Calculated properties

formula; symmetry; system; functional; remark; result
a 4-atom Ir cluster on bare monoclinic WO3(001); -; unreacted with the surface; PBEsol; the same calculation in r2SCAN+rVV10 missed its lab check; ΔE(upright or heaped − flat-lying) 0.96 eV
Cl at the Σ3 (112)[1-10] CTB in BCC W; -; solute in place of W, solute density per area 8.13 nm⁻²; PBEsol + Landauer transport; "the same calculation in r2SCAN missed its lab check on pure metals' clean boundaries; the solute changed the boundary's structure; may not be converged"; "added area-specific resistance vs. the undoped boundary 1 fΩ m²; specific resistance 1.97 fΩ m²; mean electron reflection probability 64.5 %; Landauer–Büttiker conductance per unit area 0.3278 ×10¹⁵ S/m²"
bare hexagonal La2O3(0001); -; "surface O atom (bonded to 4 La; 0.9 Å below the adsorbate-free surface's top heavy atom; one of 3 alike) beside reacted hexafluorobutadiene (split into 3 × F (on La) and C4F3 (on La and O)), coverage 0.83 per nm²"; HSE06 ΔSCF on r²SCAN+rVV10 geometries; "its lab check passed, but had no case like this; the substrate's O line converged slowly; other products may be lower; a little less sure, as it converged slowly"; ΔE_B(O 1s) relative to the substrate line 0.11 eV
an O vacancy with added H near the interface of amorphous SiO2 on amorphous InGaZnO4 (model 2); -; 0.4 Å into the amorphous SiO2 from interface 1; r2SCAN; "one site in one model; not checked against measurements"; binding energy E_b referenced to an isolated H atom, positive for a bound state, with the defect charge unchanged at -1 2.89 eV
near-interface oxygen interstitial in SiO2/Si(001) model 2; -; 5.7 Å into the amorphous SiO2 from interface 2, bonded to 1 O + 1 Si at charge 0, bonded to 2 Si at charge -2, Fermi level at the VBM of Si, against O2 molecules; r2SCAN; "one site in one model; not checked against measurements"; "ΔE_f, charge state 0 1.58 eV; ΔE_f, charge state -1 2.04 eV; ΔE_f, charge state -2 2.12 eV"
C; Fd-3m; Sn on C's site next to interstitial H, in its lowest form at each charge; HSE06; -; "lowest eigenvalue of the elastic dipole tensor in charge state +1, with the Fermi level at the VBM (positive for lattice expansion) 43.3 eV; intermediate principal value of the elastic dipole tensor (positive = expansive) for charge state +1, Fermi level at the VBM 60.4 eV; maximum eigenvalue of the elastic dipole tensor P_ij for q = +1 and E_F = E_VBM (positive = expansive) 60.4 eV"
rutile TiO2 with 1 Zn for Ti and 1 interstitial Zn in 16 formula units; -; lowest arrangement found, stress-free, space group Cm; HSE06 on r²SCAN+rVV10 geometries; "not checked against measurements; the rutile cell can't hold a distortion that may lower it"; calculated energy band gap 3.39 eV
aluminium nitride; -; Ti_Al–Ge_Al center, charge +1, spin 1/2, about Cs symmetry, nucleus: Al with 4 N at 1.85 to 1.94 Å, 3.19 Å from the atom with the most spin, mean of 2 alike; HSE06; the isotropic part lacks core polarization; "principal ²⁷Al hyperfine coupling of smallest magnitude 3.54 MHz; ²⁷Al principal hyperfine constant A_ii (middle in magnitude) 4.59 MHz; aluminum-27 A-tensor principal value with the largest magnitude 5.85 MHz"
amorphous gallium-zinc oxide (2:1 Ga:Zn); -; Ga atom (bonded to 4 O at 1.83 to 1.87 Å) (the highest in coupling of 3 such), undefected host, quenched structure no. 4; r²SCAN with semicore states; "such values missed their lab check; a learned potential made the glass"; nuclear quadrupole coupling constant C_Q of ⁷¹Ga 15.9 MHz
Ru2Al3; I4/mmm; Sb migration by the vacancy mechanism, starting from Sb on Ru's site and a vacancy of Ru, whose lowest pair has Sb moved to Al's site; PBEsol on r²SCAN geometries; "not checked against measurements; the host rearranges differently round the pair and the lone vacancy"; solute–vacancy binding enthalpy at 0 K (positive when the pair is bound) 0.86 eV
an α-In2Se3-type monolayer of In2Te3; -; relaxed from a polar start, fourfold metal below and sixfold above; r²SCAN+rVV10; not checked against measurements; "thickness from atomic positions (z_max − z_min) 7.35 Å; central-anion displacement above the metal mid-height 0.460 Å; vertical 2D polarization (up is positive) -8.9 pC/m; out-of-plane electrostatic potential difference Δφ, vacuum above minus below -1.005 V"
theta-Al2O3; C2/m; Ar migration by the interstitial mechanism, path: the lowest for long-range travel along one line, charge 0; r2SCAN; not checked against measurements; "E_m 0.34 eV; migration volume ΔV_m = ∂E_m/∂P 0.1 Å3; strain derivative of the migration barrier for biaxial strain in the (001) plane (tensile positive) -13 meV/%; strain sensitivity of the diffusion (migration) barrier, ∂E_m/∂ε, uniaxial stress along [100], tension positive 26 meV/%"
amorphous indium-zinc oxide (2:1 In:Zn); -; O atom (bonded to 2 In and 2 Zn at 1.93 to 2.32 Å), undefected host, quenched structure no. 7; r²SCAN with semicore states; "such values missed their lab check; a learned potential made the glass"; electric quadrupole coupling constant C_Q of the O-17 nucleus -3.41 MHz
monoclinic gallia; -; V_O–Al_Ga center, O site with 3 Ga neighbours at a mean 1.91 Å and Ga site with 6 O neighbours at a mean 2.00 Å, magnetic moment 0 μ_B at q = +2 and 1 μ_B at q = +1, metastable configuration at q = +2; HISS; "one charge is never the lowest (negative U); the pair isn't bound at some charges; one vibration describes it poorly; the host also self-traps holes; such values missed their lab check"; spectral width of the emission at T = 0 K (h⁺ capture, initial q = +1) 0.52 eV
bond-breaking step SiBrN(CH3)2* → N(CH3)2* + SiBr* on the Mo/Si-terminated (110) slab of tetragonal MoSi2; -; -; rev-vdW-DF2; not checked against measurements; reaction energy relative to isolated adsorbed species, without coadsorbate interactions 0.28 eV
gallium(III) nitride; -; Mn_Ga–As_N center, charge +1, spin 3/2, about Cs symmetry, nucleus: Mn with 3 N at 1.89 to 1.90 Å and 1 As at 2.28 Å, part of the defect and with the most spin; PBEsol on HSE06 geometries; -; net unpaired spin inside the atomic Voronoi polyhedron 2.733 electrons
titanium disilicide; Fddd, no. 70; interstitial antimony diffusion, lattice constants ordered as a < b < c; r2SCAN; -; "Sb magnetic moment at the saddle point 0 Bohr magnetons; relaxation volume at the saddle point 32.2 Å3; shortest Sb–Ti separation in the transition-state geometry 2.51 Å; shortest Sb–Si separation in the transition-state geometry 2.54 Å"
an In dangling bond (backed by two As and one O) near the interface of Al2O3 on In-terminated InAs(001); -; 0.7 Å into the InAs from interface 2, the lower cation-terminated (001) face of InAs against Al2O3, total charge 0, reaction: In• + NH3 → In-NH2 + H; RPBE; "one path at one site in one model; the released atom ends up bonded, not free; a carrier stays in the bands, so the reacting atoms have another charge; not checked against measurements"; ΔE_rxn 1.31 eV
Mn on Mo at the coincident-site interface of tetragonal MoSi2 (110) and β Si3N4 (0001); -; 1 solute per 0.53 nm², 3:1 surface unit cell match, twist angle 29.9°, Si3N4 strain 3.1% and 2.8%; r2SCAN; "this method missed its lab check; an idealized interface, with no sites tried inside the Si3N4; the fracture surfaces are metastable"; "ΔW_sep per solute atom (Rice-Wang), solute on the MoSi2 fracture surface, negative for embrittlement 0.51 eV; solute-induced change in the work of separation per unit area, with the solute left on the MoSi2 fracture surface 0.15 J m⁻²"
atomic H adsorbed on Al/Sc-terminated Al3Sc(111) precovered with 10.3 H per nm²; -; 2.03 nm² cell; rev-vdW-DF2; "this method missed its lab check on clean surfaces; the clean surface's cell may differ in width"; coverage-induced change in adsorption energy from the clean surface (positive if weaker) 0.36 eV
Al(CH3CH(CH2)CH3)3* → Al(CH3CH(CH2)CH3)2* + CH3CH(CH2)CH3* on the Al/Ru-terminated RuAl(110) surface; -; -; r²SCAN+rVV10//rev-vdW-DF2; "the same calculation in rev-vdW-DF2 missed its lab check; the slab's lower magnetic state isn't used"; "reaction barrier measured from the adsorbed reactant 0.23 eV; E_TS − E(gas-phase reactant) -2.83 eV"
outward hopping of N atoms at the TiSi(210) surface with Si/Ti termination; -; axes b < c < a, the most weakly bound atom of an adsorbed layer of 10.3 N atoms/nm² (10 per cell), with the others left on the surface, from its most stable site 2.15 to 4.3 Å deep to that up to 2.15 Å deep; RPBE on rescaled rev-vdW-DF2 geometries; "not checked against measurements; the layer reconstructs the surface, and other reconstructions may be lower"; zero-point-exclusive overall barrier height 1.10 eV
rhodium aluminide; Pm-3m, no. 221; palladium diffusing by the vacancy mechanism, replacing aluminum, with an aluminum-site vacancy as its partner; RPBE on r²SCAN geometries; "not checked against measurements; may not be converged with the cell's size"; solute–vacancy binding enthalpy at 0 K (positive when the pair is bound) -0.19 eV
gaseous Al(O2CH)3; -; name: tris(formato)aluminium; G0W0@ωB97X-D3(BJ)//ωB97X-D3(BJ); not checked against measurements; "binding energy of occupied level 2 counted down from the HOMO, degenerate levels counted once 12.5 eV; binding energy of occupied level 3 counted down from the HOMO, degenerate levels counted once 13.0 eV; binding energy of occupied level 4 counted down from the HOMO, degenerate levels counted once 15.0 eV; binding energy of occupied level 5 counted down from the HOMO, degenerate levels counted once 15.6 eV; binding energy of occupied level 6 counted down from the HOMO, degenerate levels counted once 16.3 eV; binding energy of occupied level 7 counted down from the HOMO, degenerate levels counted once 17.0 eV"